DFT results

formula & symmetry & system & theory & result \\
\hline
Cu2CdSnTe4 & I-42m & +2.25% uniaxial strain along [100] & GAM & strain-induced change in total energy 1.384 meV per atom; stress along the uniaxial loading direction (positive for tension) 0.656 GPa \\
ordered In$_{0.2}$Al$_{0.8}$P & R3m, #160 & +1% (0001) biaxial strain, out-of-plane dimension fixed & PET-OMAD-S (machine-learned potential) & strain-induced change in total energy 2.521 meV per atom; mean in-plane stress σ$_{∥}$ (positive = tensile) 1.838 GPa \\
Ga$_{3}$Sc$_{2}$La & P4/mmm, #123 & (001) biaxial strain, ε = -1.6% & PET-OMAD-S (machine-learned potential) & strain-induced change in total energy 1.435 meV per atom; mean in-plane stress σ$_{∥}$ (positive = tensile) -0.637 GPa \\
LuSbI$_{6}$ & C2, #5 & (001) biaxial strain, ε = +1% & rVV10 & strain-induced change in total energy 0.825 meV per atom; mean in-plane stress σ$_{∥}$ (positive = tensile) 0.311 GPa \\